## SiC in P63mc, single Shockley stacking fault (4,2) on (0001), 6H polytype, Zhdanov numbers counted towards the Si face, under 2% compressive biaxial strain in the plane, repeated every 45 Å
HSE06 on r2SCAN geometries results
remark: not checked against measurements
calculated reference band gap, defect-free bulk: 2.799 eV

## GaP in F4̄3m, (111) intrinsic stacking fault, with a periodicity of 44 Å
TASK on r2SCAN geometries results
remark: not checked against measurements
calculated reference band gap, defect-free bulk: 2.381 eV

## ZnTe in F-43m, intrinsic stacking fault on (111), under 2% compressive biaxial strain in the plane, repeated every 50 Å
r2SCAN results
remark: not checked against measurements
calculated reference band gap, defect-free bulk: 1.837 eV

## Ge in Fd-3m, twin lamella three spacings thick on (111), both faces together, repeated every 59 Å
TASK on r2SCAN geometries results
remark: not checked against measurements
calculated reference band gap, defect-free bulk: 0.812 eV